TaZrBa2O6 (space group Fm-3m) by mBEEF → mean density of states in a window of roughly ±0.2 eV centred on EF 0.202 states/eV per atom